[RPBE-D3//r2SCAN+rVV10] NMe3 adsorbed on amorphous SiO2 with 4.1 Si-CH3 per nm², coverage 0.69 per nm², intact (remark: not checked against measurements; one small patch, and a learned potential made the glass): E_ads (negative for stable adsorption) = -0.50 eV
[DD-PBE0 on r2SCAN geometries] Mn interstitial in a-SiO2, charge +3, Fermi level at mid-gap, mean over cells' lowest sites (remark: not checked against measurements; a learned potential made the glass): formation energy with μ_Mn set to the energy of an isolated Mn atom = 2.86 eV